Calculated properties

Formula & Symmetry & Method & ε2^inter(3 eV) & ε2^inter(5 eV) \\
\hline
monoclinic Mg2AgAu3 & No. 12 & r2SCAN & 7.4 & 3.7 \\